Calculated properties

When a C atom (in C5H2F6O2; bonded to 3 F and C; one of 2 alike) of reacted hexafluoroacetylacetone (enol) (turned into C6H5F6O2 (with CH3 from the slab, on Si)) on amorphous SiO2 bearing 4.1 silicon-bound CH3 groups per square nanometer (θ = 0.69 nm⁻²) is calculated with PBEsol ΔSCF on r2SCAN+rVV10 geometries (remark: not checked against measurements; one small patch, and a learned potential made the glass; other products may be lower), the C 1s CLS (reference: C in gas-phase Hhfac, bonded to 3 F and C, heavy-neighbour distances 1.34, 1.34, 1.34, 1.52 Å) is -1.76 eV.